Task: estimate the ωB97M-V/C-PCM//B3LYP-D4 result for the aqueous cleavage of the Si-N bond of Si(OSiH3)2(NH2)-NHSiH3 (a cluster model of silicon oxynitride) by HO2⁻ (keeping its O-O bond) (3 added explicit waters, c(etchant) = 1 mol/L, along the associative path) (remark: this method missed its lab check; the change with temperature is unreliable; probably overstates the barrier, as another protonated group would leave first; ωB97M-V's Si-N barriers are far below those from measured etch rates).
Answer: log10 of the Eyring rate per bond in s⁻¹ (80 °C, 1 mol/L of etchant) 5.3

Task: estimate the transition-state theory on PBEsol result for a single Cu adatom at a densely packed step edge of Nb(110) (remark: the same calculation in r2SCAN+rVV10 missed its lab check on barriers).
Answer: rate per path of descending the step by a hop (25 °C) 26 s⁻¹, rate per path of descending the step by a hop (100 °C) 3800 s⁻¹, rate per path of descending the step by a hop (250 °C) 1.1e+06 s⁻¹ and rate per path of descending the step by a hop (400 °C) 2.7e+07 s⁻¹

Q: What does transition-state theory on PBEsol with r2SCAN+rVV10's prefactor give for a single Sb adatom at a square-microfacet (A-type) step on the Re(0001) surface (remark: the same calculation in r2SCAN+rVV10 missed its lab check on barriers)?
A: The rate per path of descending the step by a hop (25 °C) is 400000 s⁻¹, the rate per path of descending the step by a hop (100 °C) is 8.9e+06 s⁻¹, the rate per path of descending the step by a hop (250 °C) is 3.1e+08 s⁻¹ and the rate per path of descending the step by a hop (400 °C) is 2.2e+09 s⁻¹.

Q: What does r2SCAN meta-GGA give for an O atom (bonded to 1 In and 2 Ga; 3.35 Å from the defect) at interstitial H (charge +1; as a hydroxyl; nearest metals In at 2.6 Å, In at 2.6 Å, In at 2.6 Å, Zn at 2.7 Å and Zn at 3.0 Å) in InGaZnO4 (amorphous, quench rate = 3 K/ps) (remark: such values missed their lab check; a learned potential made the glass)?
A: The quadrupole coupling C_Q of ¹⁷O is 5.37 MHz and the field-gradient asymmetry η is 0.19.

Q: What does DD-RSH-CAM give for Bi substituting for As (BiAs) in ordered AlSb0.125As0.875 [F-43m, no. 216] (ordered compound, not a random alloy, Wyckoff site 4b, 4 × Al at d_avg = 2.48 Å)?
A: The only stable charge is 0.00 e.

Task: estimate the HSE06 on r2SCAN geometries result for an In atom (bonded to 4 O; 3.48 Å from the defect) at an O vacancy (charge 0; the missing O was bonded to 2 In and 2 Zn; nearest metals In at 1.5 Å, Zn at 2.0 Å, In at 2.5 Å, Zn at 2.5 Å and Zn at 3.3 Å) in amorphous indium zinc oxide with an atomic In:Zn ratio of 1:5 (remark: such values missed their lab check, which had only other elements; a learned potential made the glass; includes a lasting rearrangement of the glass).
Answer: quadrupole coupling C_Q of ¹¹⁵In -118 MHz

Q: What does RPBE on r2SCAN geometries give for P at an Ta site in a-Ta50N32O18 (unweighted average over sites) (remark: not checked against measurements; a learned potential made the glass; some hops differ from the host atom's; sites were chosen for an easy hop of the host's atom)?
A: The binding energy to a neighbouring Ta vacancy (positive if they attract) is -0.39 eV.

Q: What does rev-vdW-DF2 give for NiCp(NO) adsorbed on Si-terminated NiSi2(111) precovered with 15.6 Si per nm² (1.15 nm² surface supercell) (remark: the surface itself rearranges)?
A: The N-O bond length within the adsorbate is 1.50 Å.

Q: What does r2SCAN meta-GGA give for the V_O + 2H defect close to the interface of HfO2/SiO2 on Si0.75Ge0.25(001) strained to match Si (at a depth of 0.9 Å in a-SiO2 from interface 1, its boundary with the upper Si0.75Ge0.25(001) surface) (remark: one site in one model; not checked against measurements)?
A: The binding energy (positive if bound) relative to 2 free H atoms (charge 0 before and after) is 5.98 eV, the binding energy (positive if bound) relative to 2 free H atoms (Fermi level at the VBM of Si0.75Ge0.25) is 5.98 eV, the binding energy (positive if bound) relative to 2 free H atoms (Fermi level at mid-gap of Si0.75Ge0.25) is 5.98 eV and the binding energy (positive if bound) relative to 2 free H atoms (Fermi level at the CBM of Si0.75Ge0.25) is 5.98 eV.

Task: estimate the HSE06-D3(BJ)//r2SCAN+rVV10 result for the etch step (*Ge)2(*GeH)Ge(OCH3) + HCl(g) → (*Ge)2GeCl(OCH3) + *GeH2 (HCl breaking the Ge-Ge dimer bond) on H-terminated Ge(100)-(2×1) (one H per dimer atom) (1.28 nm² supercell) (remark: r2SCAN+rVV10 missed its lab check on barriers).
Answer: transition-state energy (relative to the separated reactants) 1.13 eV and reverse barrier 1.80 eV

Q: What does r2SCAN on r2SCAN+rVV10 geometries give for an N atom (in H3N2; bonded to H and N, and to 2 Al of the surface) of the adsorbed product of the step N2H4 → NHNH2* + H* (N2H4 dissociates at a bond to H) on pristine Al(111) (θ = 0.91 nm⁻²) (remark: the product may have lower forms)?
A: The Bader charge of N (ground state) is -1.27 e, the Bader charge of N (with the core hole, counting its charge) is -1.13 e and the adsorbate's gain of Bader electrons with the core hole (which overstates the charge transfer) is 0.46.

Q: What does RPBE ΔSCF on r2SCAN+rVV10 geometries give for a C atom (bonded to 3 H and C; one of 2 alike) of intact adsorbed AlMe2(OiPr) on (111)-oriented TiN with one NH on every N site of the next growth layer (θ = 1.08 nm⁻²) (remark: its lab check passed, but had no case like this; an idealized termination; the hole is probably overscreened in this small cell)?
A: The core-level C 1s binding energy (from the Fermi level, calibrated to one measured line) is 285.53 eV.

Task: estimate the HSE06 hybrid DFT result for Cl on O's site next to Nb on Zr's site in monoclinic ZrO2 [P21/c] (charge 0, spin 1, on the O site with 3 Zr at a mean 2.09 Å, about C1 symmetry, nucleus: Nb with 6 O at 2.11 to 2.24 Å and 1 Cl at 2.36 Å, part of the defect and with the most spin) (remark: transition-metal guests' couplings missed their lab check; much of the isotropic part may be the PAW potential's error; the PAW potential put a test molecule's isotropic part far off; the orbital term is left out, and may be large).
Answer: isotropic ⁹³Nb hyperfine coupling a -236 MHz

Task: estimate the DD-PBE0 on HSE06 geometries result for the S-Ge pair (SO–GeSi) in α-quartz silica [P3221, no. 154] (+1 charge state, S = 1/2, symmetry close to C1).
Answer: net spin on all the Ge atoms 0.00 electrons, net spin on all the O atoms 0.13 electrons, net spin on all the S atoms 0.87 electrons and net spin on all the Si atoms 0.00 electrons

Task: estimate the PBE0-D3(BJ)/SMD//B3LYP-D4 result for the aqueous oxidation of the Si-Si bond of SiF3-SiH2BH3⁻ (a cluster model of boron-doped silicon) by HO2⁻ (3 additional explicit water molecules, 1 M etchant, stepwise oxidation) (remark: this method missed its lab check; no saddle was found, so a constrained structure stands in for it; continuum solvation is poor at so high a charge).
Answer: Gibbs energy of the first transition state relative to the separated reactants (Si-O forms, 25 °C) 30.2 kJ/mol

Q: What does a mean-field microkinetic model on rev-vdW-DF2 (worse than guessing on published processes) give for Ir thermal ALD process Ir(CH2CHCH2)(CO)3/1,3-cyclohexadiene on Ir(111) (doses: 10 Pa for 2 s then 100 Pa for 10 s, with 5 s purges, chd: 1,3-cyclohexadiene) (remark: this model missed its lab check; the model has no sink for the precursor's carbon, so any that stays limits growth; no growth of Ir, with solid C favoured; that may be false, as this functional puts deposition too far uphill; a gap in growth may be false, as a full layer can jam in the model)?
A: The net Ir growth per cycle (200 °C) is 0.00 atoms/nm², the net Ir growth per cycle (300 °C) is 0.00 atoms/nm² and the net Ir growth per cycle (400 °C) is 0.00 atoms/nm².